| Compound | Symmetry | Case | Functional | Remark | ¹⁴N isotropic hyperfine coupling constant [MHz] | ¹⁴N dipolar HFCC A_dip (A∥ = A_iso + 2A_dip) [MHz] |
|---|---|---|---|---|---|---|
| wurtzite AlN | P63mc | Be on Al's site next to Zr on Al's site, charge +1, spin 1/2, about C1 symmetry, nucleus: N with 4 Al at 1.89 to 1.90 Å, 2.88 Å from the atom with the most spin | r²SCAN on HSE06 geometries | in a test radical the isotropic part was over 25% off the all-electron value | 4.78 | 2.98 |